Computed values

Crystal	Symmetry	Functional	Volume [Å³ per atom]
Fe₂CoPt₃Ni₂	#47	MACE-MPA-0 (machine-learned potential)	13